{"compound": "transition state for gas-phase ligand exchange between SiH₃OCH₃ and AlH₃ to give SiH₄ and AlH₂(CH₃O)", "system": "singlet path", "method": "ωB97X-D3(BJ)", "bond-forming Al···O distance [Å]": 1.80, "Al–O Mayer bond order (forming bond)": 0.69}